With HSE03, we obtain for the (10-10) surface of TiNi2 (space group P63/mmc) (4.1 Å film) a work function Φ of 3.97 eV.